Simulation summary

substitutional S on the C sublattice with added H, close to the interface of SiO2 on 4H-SiC(11-20), site 2.2 Å into 4H-SiC from slab interface 1 / HSE06 (remark: one site in one model) / spin-only total magnetic moment of the supercell, charge state 0 1 Bohr magnetons / largest Hirshfeld-projected spin on any one atom, an Si atom, charge state 0 0.18 Bohr magnetons